Q: What does r²SCAN+rVV10 and r²SCAN give for HfSnSe3 in Pnma?
A: The centre of the most intense infrared absorption band is 113 cm^-1, the maximum IR mode intensity is 600 km/mol, the total infrared intensity is 1360 km/mol and the highest longitudinal-optic (LO) polar mode frequency is 223 cm^-1.

Q: What does r²SCAN and HSE06 give for GdF3 in Pnma?
A: The centre of the most intense infrared absorption band is 221 cm^-1, the maximum IR mode intensity is 330 km/mol, the total infrared intensity is 1178 km/mol and the highest longitudinal-optic (LO) polar mode frequency is 496 cm^-1.

Task: estimate the r2SCAN meta-GGA result for AgBi2VO6 in R3.
Answer: centre of the most intense infrared absorption band 618 cm^-1, maximum IR mode intensity 4466 km/mol, total infrared intensity 12623 km/mol and highest longitudinal-optic (LO) polar mode frequency 740 cm^-1

Q: What does r²SCAN+U and HSE06 give for YBiNi2O6 in #146?
A: The centre of the most intense infrared absorption band is 428 cm^-1, the maximum IR mode intensity is 1479 km/mol, the total infrared intensity is 6329 km/mol and the highest longitudinal-optic (LO) polar mode frequency is 615 cm^-1.

Task: estimate the r²SCAN+rVV10 and r²SCAN result for Ga2AlTe3 in #12.
Answer: centre of the most intense infrared absorption band 268 cm^-1, maximum IR mode intensity 226 km/mol, total infrared intensity 871 km/mol and highest longitudinal-optic (LO) polar mode frequency 382 cm^-1

Q: What does r2SCAN meta-GGA give for Ca3AlAs3 in #62?
A: The centre of the most intense infrared absorption band is 208 cm^-1, the maximum IR mode intensity is 555 km/mol, the total infrared intensity is 2745 km/mol and the highest longitudinal-optic (LO) polar mode frequency is 349 cm^-1.

Task: estimate the r²SCAN and HSE06 result for EuSnF7 in #4.
Answer: centre of the most intense infrared absorption band 555 cm^-1, maximum IR mode intensity 408 km/mol, total infrared intensity 2618 km/mol and highest longitudinal-optic (LO) polar mode frequency 642 cm^-1

Q: What does r²SCAN and HSE06 give for perovskite copper selenite?
A: The centre of the most intense infrared absorption band is 697 cm^-1, the maximum IR mode intensity is 850 km/mol, the total infrared intensity is 2787 km/mol and the highest longitudinal-optic (LO) polar mode frequency is 844 cm^-1.

Q: What does r²SCAN+rVV10 and r²SCAN give for PtGeF6 in #12?
A: The centre of the most intense infrared absorption band is 541 cm^-1, the maximum IR mode intensity is 571 km/mol, the total infrared intensity is 1981 km/mol and the highest longitudinal-optic (LO) polar mode frequency is 783 cm^-1.

Task: estimate the r²SCAN+U and HSE06 result for MgVP4O12 in #15.
Answer: centre of the most intense infrared absorption band 998 cm^-1, maximum IR mode intensity 2200 km/mol, total infrared intensity 12638 km/mol and highest longitudinal-optic (LO) polar mode frequency 1379 cm^-1

Q: What does r2SCAN meta-GGA give for IrSiS in P21?
A: The centre of the most intense infrared absorption band is 287 cm^-1, the maximum IR mode intensity is 335 km/mol, the total infrared intensity is 1478 km/mol and the highest longitudinal-optic (LO) polar mode frequency is 528 cm^-1.

Q: What does r2SCAN meta-GGA give for La3Mo4O16F in #2?
A: The centre of the most intense infrared absorption band is 867 cm^-1, the maximum IR mode intensity is 2677 km/mol, the total infrared intensity is 19554 km/mol and the highest longitudinal-optic (LO) polar mode frequency is 991 cm^-1.

Q: What does r2SCAN meta-GGA give for KCuO in I4/mmm?
A: The centre of the most intense infrared absorption band is 606 cm^-1, the maximum IR mode intensity is 366 km/mol, the total infrared intensity is 555 km/mol and the highest longitudinal-optic (LO) polar mode frequency is 639 cm^-1.

Task: estimate the r²SCAN+rVV10 and r²SCAN result for MgGaAlTe2Se2 in P1.
Answer: centre of the most intense infrared absorption band 243 cm^-1, maximum IR mode intensity 371 km/mol, total infrared intensity 1917 km/mol and highest longitudinal-optic (LO) polar mode frequency 368 cm^-1

Q: What does r2SCAN meta-GGA give for calcium hexafluoroplatinate in #163?
A: The centre of the most intense infrared absorption band is 567 cm^-1, the maximum IR mode intensity is 481 km/mol, the total infrared intensity is 1954 km/mol and the highest longitudinal-optic (LO) polar mode frequency is 648 cm^-1.

Task: estimate the r²SCAN+rVV10 and r²SCAN result for Ga2Te2Se in #9.
Answer: centre of the most intense infrared absorption band 190 cm^-1, maximum IR mode intensity 223 km/mol, total infrared intensity 931 km/mol and highest longitudinal-optic (LO) polar mode frequency 251 cm^-1

Task: estimate the r²SCAN+U and HSE06 result for YMnGaO5 in #55.
Answer: centre of the most intense infrared absorption band 443 cm^-1, maximum IR mode intensity 1469 km/mol, total infrared intensity 6879 km/mol and highest longitudinal-optic (LO) polar mode frequency 786 cm^-1

Task: estimate the r2SCAN meta-GGA result for La2Zr2O5S2 in #139.
Answer: centre of the most intense infrared absorption band 262 cm^-1, maximum IR mode intensity 3566 km/mol, total infrared intensity 13982 km/mol and highest longitudinal-optic (LO) polar mode frequency 945 cm^-1

Q: What does r²SCAN+rVV10 and PBEsol give for KGdTe2 in R-3m?
A: The centre of the most intense infrared absorption band is 115 cm^-1, the maximum IR mode intensity is 435 km/mol, the total infrared intensity is 647 km/mol and the highest longitudinal-optic (LO) polar mode frequency is 167 cm^-1.

Q: What does r2SCAN meta-GGA give for K2NiF4-type Ca2GeO4 in I4/mmm?
A: The centre of the most intense infrared absorption band is 310 cm^-1, the maximum IR mode intensity is 1517 km/mol, the total infrared intensity is 5524 km/mol and the highest longitudinal-optic (LO) polar mode frequency is 808 cm^-1.

Task: estimate the r²SCAN+U and HSE06 result for AgNiF5 in #15.
Answer: centre of the most intense infrared absorption band 535 cm^-1, maximum IR mode intensity 425 km/mol, total infrared intensity 1290 km/mol and highest longitudinal-optic (LO) polar mode frequency 619 cm^-1

Task: estimate the r²SCAN+rVV10 and r²SCAN result for HfP2Se6 in R3.
Answer: centre of the most intense infrared absorption band 434 cm^-1, maximum IR mode intensity 1230 km/mol, total infrared intensity 2230 km/mol and highest longitudinal-optic (LO) polar mode frequency 503 cm^-1

Task: estimate the r²SCAN and HSE06 result for YbMoO4Cl in #2.
Answer: centre of the most intense infrared absorption band 891 cm^-1, maximum IR mode intensity 1657 km/mol, total infrared intensity 5787 km/mol and highest longitudinal-optic (LO) polar mode frequency 1004 cm^-1

Task: estimate the r2SCAN meta-GGA result for ZnIr2S4 in #227.
Answer: centre of the most intense infrared absorption band 326 cm^-1, maximum IR mode intensity 222 km/mol, total infrared intensity 382 km/mol and highest longitudinal-optic (LO) polar mode frequency 360 cm^-1

Task: estimate the r²SCAN+U and HSE06 result for rutile nickel fluoride in #136.
Answer: centre of the most intense infrared absorption band 445 cm^-1, maximum IR mode intensity 317 km/mol, total infrared intensity 632 km/mol and highest longitudinal-optic (LO) polar mode frequency 556 cm^-1

Q: What does r²SCAN and HSE06 give for RuP3O9 in #2?
A: The centre of the most intense infrared absorption band is 918 cm^-1, the maximum IR mode intensity is 1931 km/mol, the total infrared intensity is 11883 km/mol and the highest longitudinal-optic (LO) polar mode frequency is 1285 cm^-1.

Q: What does r²SCAN+rVV10 and r²SCAN give for C4H10Hg2O6P2 in #14?
A: The centre of the most intense infrared absorption band is 2835 cm^-1, the maximum IR mode intensity is 4320 km/mol, the total infrared intensity is 15572 km/mol and the highest longitudinal-optic (LO) polar mode frequency is 3072 cm^-1.

Q: What does r²SCAN+rVV10 and r²SCAN give for RbPt2Se3 in #166?
A: The centre of the most intense infrared absorption band is 228 cm^-1, the maximum IR mode intensity is 103 km/mol, the total infrared intensity is 219 km/mol and the highest longitudinal-optic (LO) polar mode frequency is 232 cm^-1.

Q: What does r2SCAN meta-GGA give for MgZnS2 in #115?
A: The centre of the most intense infrared absorption band is 272 cm^-1, the maximum IR mode intensity is 463 km/mol, the total infrared intensity is 1324 km/mol and the highest longitudinal-optic (LO) polar mode frequency is 423 cm^-1.

Q: What does r2SCAN meta-GGA give for tetragonal yttrium phosphate?
A: The centre of the most intense infrared absorption band is 988 cm^-1, the maximum IR mode intensity is 2142 km/mol, the total infrared intensity is 4933 km/mol and the highest longitudinal-optic (LO) polar mode frequency is 1184 cm^-1.

Q: What does r²SCAN+rVV10 and r²SCAN give for LaAgTeSe in #14?
A: The centre of the most intense infrared absorption band is 141 cm^-1, the maximum IR mode intensity is 200 km/mol, the total infrared intensity is 921 km/mol and the highest longitudinal-optic (LO) polar mode frequency is 189 cm^-1.

Q: What does r2SCAN meta-GGA give for Sr5CaAl2O8F2 in #42?
A: The centre of the most intense infrared absorption band is 756 cm^-1, the maximum IR mode intensity is 1473 km/mol, the total infrared intensity is 9876 km/mol and the highest longitudinal-optic (LO) polar mode frequency is 832 cm^-1.